With HSE06, we obtain for the Mg–vacancy complex (Mg_Ga–V_P) in GaP (charge -1, spin 1/2, about Cs symmetry, nucleus: Ga with 4 P at 2.35 to 2.36 Å, 3.95 Å from the atom with the most spin, mean of 2 alike) (remark: the isotropic part lacks core polarization) an isotropic hyperfine parameter a(⁶⁹Ga) of 118 MHz and a ⁶⁹Ga anisotropic hyperfine parameter b (A∥ = a + 2b) of 6.18 MHz.
Calculations on Mn on Ga's site next to interstitial H in wurtzite GaN in P63mc (charge +1, spin 2, about Cs symmetry, nucleus: Ga with 4 N at 1.94 to 2.02 Å, 4.45 Å from the atom with the most spin) with DD-PBE0 on HSE06 geometries (remark: the isotropic part lacks core polarization) yield an isotropic hyperfine parameter a(⁶⁹Ga) of 19.6 MHz and a ⁶⁹Ga anisotropic hyperfine parameter b (A∥ = a + 2b) of 2.00 MHz.
With PBEsol on HSE06 geometries, we obtain for Ta incorporated on the Ga sublattice (Ta_Ga) in β-Ga2O3 (charge +1, spin 1/2, on the Ga site with 6 O at a mean 2.00 Å, about Cs symmetry, nucleus: Ga with 4 O at 1.83 to 1.85 Å, 3.34 Å from the atom with the most spin, mean of 2 alike) (remark: sensitive to the k-mesh; rough, as it's sensitive to the k-mesh; the isotropic part lacks core polarization) an isotropic hyperfine parameter a(⁶⁹Ga) of 7.41 MHz and a ⁶⁹Ga anisotropic hyperfine parameter b (A∥ = a + 2b) of 1.22 MHz.
With HSE06, we obtain for Ga on Sn's site next to Ga on Sn's site in rutile SnO2 in P42/mnm (charge -1, spin 1/2, about Cs symmetry, nucleus: Ga with 6 O at 1.94 to 2.17 Å, part of the defect, 2.17 Å from the atom with the most spin) (remark: the isotropic part lacks core polarization) an isotropic hyperfine parameter a(⁶⁹Ga) of -35.6 MHz and a ⁶⁹Ga anisotropic hyperfine parameter b (A∥ = a + 2b) of -0.59 MHz.